Simulation summary

Compound; System; Functional; Distance from the Rh atom to its nearest neighbour, O (charge +4) [Å]; Displacement of the Rh atom from the lattice site (charge +4) [Å]; Distance from the Rh atom to its nearest neighbour, O (charge +2) [Å]; Displacement of the Rh atom from the lattice site (charge +2) [Å]; Distance from the Rh atom to its nearest neighbour, O (charge -3) [Å]; Displacement of the Rh atom from the lattice site (charge -3) [Å]
m-zirconium oxide; rhodium-on-zirconium substitution; r2SCAN meta-GGA; 1.87; 0.45; 1.86; 0.28; 1.99; 0.89